DFT results

We ran r2SCAN+rVV10 on the reaction B-O-H* + GaMe3 → B-O-GaMe2* + CH4 (next cycle's ligand exchange; following O-H* + BCl3 → O-BCl2* + HCl and then O-BCl2* + H2O → O-BCl(OH)* + HCl and then O-BCl(OH)* + H2O → O-B(OH)2* + HCl; the grafted B is bonded to one O of the surface) on low-cristobalite SiO2(101) carrying 4.9 single (Q³) SiOH groups per 100 Å² (1.63 nm² cell) and found that its TS bond length of the new H-C bond is 1.32 Å, its TS bond length of the new Ga-O bond is 3.01 Å, its TS bond length of the scissile O-H bond is 1.34 Å, its TS bond length of the scissile Ga-C bond is 2.19 Å and its imaginary wavenumber of the transition state (lower limit) is 961 cm-1.